First-principles data

perovskite FeYbO3 / r²SCAN+U / energy above the convex hull 16 meV atom⁻¹ / density ρ 8.33 g/cm³ / formation enthalpy with spin-orbit coupling -2.657 eV per atom; vs experiment: density = 8.35 g/cm³ (orthorhombic)